Calculated properties

At the HSE06 level, F replacing O complexed with Si replacing Zr in monoclinic zirconia (charge 0, spin 1/2, on the O site with 4 Zr at a mean 2.21 Å, about C1 symmetry, nucleus: O with 1 Si at 1.67 Å and 2 Zr at 2.13 to 2.20 Å, 1.67 Å from the atom with the most spin) (remark: this charge is never the stable one) shows a principal component of A(¹⁷O) with the smallest absolute value of -44.7 MHz, an intermediate-magnitude principal value of the ¹⁷O hyperfine tensor of -45.6 MHz, an oxygen-17 hyperfine interaction tensor eigenvalue farthest from zero of -75.4 MHz and a core-polarisation term of the isotropic ¹⁷O HFCC of 7.25 MHz.